Simulation summary

Crystal	Case	Theory	Remark	Result
reaction Ir(CH2CHCHCH2)(Cp)* → Ir(cyclo[CCHCHCHCH])(CH2CHCHCH2)* + H* on Ir(211) precovered with 1.6 (Cp) per nm²	lateral cell area: 1.82 nm²	harmonic transition-state theory on optB88-vdW//rev-vdW-DF2	the same calculation in rev-vdW-DF2 missed its lab check on clean surfaces' barriers; the barrier may be too high, as the path starts above the reactants' lowest state; may be too fast, as any rise to the separated fragments isn't counted	log10 k_f(200 °C) in s⁻¹ 1.8; log10 k_f(300 °C) in s⁻¹ 3.6; log10 k_f(400 °C) in s⁻¹ 4.8; decadic logarithm of the reactive sticking coefficient at 300 °C in the absence of blocking by the layer 0.0
reaction Ru(C6H6)(chd)* + O* → Ru(C6H6)* + cyclo[CH(O)CH2CH2CHCHCH]* on Ru(10-15) precovered with 5.9 O per nm²	1.69 nm² cell, chd: 1,3-cyclohexadiene	harmonic transition-state theory on rev-vdW-DF2	this method missed its lab check on clean surfaces' barriers; the layer rearranges into a higher form than its reference, and a lower one may exist; an adsorbate's ring lies on the surface, and has nearly left its metal; the barrier may be far too high, as the path may not begin at the reactant's lowest pose; the search may have missed a lower arrangement of the layer; the barrier may be too low, as DFT didn't follow the whole path; a lower path may have been missed; DFT didn't follow the whole path; may be too fast, as any rise to the separated fragments isn't counted	log10 of the forward rate constant in s⁻¹ at 200 °C, per site at unit coverages -8.5; log10 of the forward rate constant in s⁻¹ at 300 °C, per site at unit coverages -4.9; log10 of the forward rate constant in s⁻¹ at 400 °C, per site at unit coverages -2.3
ZrCl₄* + H* → ZrCl₃* + HCl* on Al-terminated D0₂₃-ZrAl₃(110)	-	harmonic transition-state theory on rev-vdW-DF2	this method missed its lab check on barriers	log10 of the forward rate constant in s⁻¹ at 200 °C, per site at unit coverages -11.4; log10 of the forward rate constant in s⁻¹ at 300 °C, per site at unit coverages -6.8; log10 of the forward rate constant in s⁻¹ at 400 °C, per site at unit coverages -3.6; log10 of the site-normalized backward rate constant in s⁻¹ at unit coverages, 300 °C 11.3
the reaction tmm* → CH2CCH2* + CH2* on Hf/N-terminated HfN(100)	tmm: trimethylenemethane	harmonic transition-state theory on rev-vdW-DF2	this method missed its lab check on barriers	log10 k_f(200 °C) in s⁻¹ -8.0; log10 k_f(300 °C) in s⁻¹ -4.3; log10 k_f(400 °C) in s⁻¹ -1.7; log10 of the site-normalized backward rate constant in s⁻¹ at unit coverages, 300 °C 7.2
Mo(CH₃C(O)CHC(CH₂)O)(acac)(ads) → Mo(acac)(ads) + CH₃C(O)CHC(CH₂)O(ads) on Mo(111)	acac: acetylacetonate	harmonic transition-state theory on r2SCAN+rVV10//rev-vdW-DF2	the same calculation in rev-vdW-DF2 missed its lab check on barriers; close to its periodic image, so may depend on the cell's size; the barrier may be far too high, as the path may not begin at the reactant's lowest pose	log10 k_f(200 °C) in s⁻¹ 5.7; log10 k_f(300 °C) in s⁻¹ 7.0; log10 k_f(400 °C) in s⁻¹ 7.9; log10 of the site-normalized backward rate constant in s⁻¹ at unit coverages, 300 °C 4.3
dissociation of adsorbed cyclo[C(CHCH₂)CHCHCHCH] into cyclo[C(CHCH)CHCHCHCH]* and H* on Rh(100)	-	harmonic transition-state theory on rev-vdW-DF2	this method missed its lab check on barriers	log10 k_f(200 °C) in s⁻¹ 8.7; log10 k_f(300 °C) in s⁻¹ 9.5; log10 k_f(400 °C) in s⁻¹ 10.0; log10 of the site-normalized backward rate constant in s⁻¹ at unit coverages, 300 °C 8.5
reaction TaH2(NH3)Cp2* → TaH2(NH2)Cp2* + H* on N-terminated ε-TaN(10-11)	-	harmonic transition-state theory on optB88-vdW//rev-vdW-DF2	the same calculation in rev-vdW-DF2 missed its lab check on barriers; an adsorbate's ring lies on the surface, and has nearly left its metal; the saddle is mainly another motion than the bond's breaking	log10 k_f(200 °C) in s⁻¹ 0.4; log10 k_f(300 °C) in s⁻¹ 2.9; log10 k_f(400 °C) in s⁻¹ 4.6
reaction CO* → C* + O* on Al-terminated RuAl(100) precovered with 11.2 CO per nm²	lateral cell area: 1.07 nm²	harmonic transition-state theory on r2SCAN+rVV10//rev-vdW-DF2	the same calculation in rev-vdW-DF2 missed its lab check on clean surfaces' barriers; the surface itself rearranges	log10 k_f(200 °C) in s⁻¹ -11.1; log10 k_f(300 °C) in s⁻¹ -7.6; log10 k_f(400 °C) in s⁻¹ -5.2; decadic logarithm of the reactive sticking coefficient at 300 °C in the absence of blocking by the layer -20.4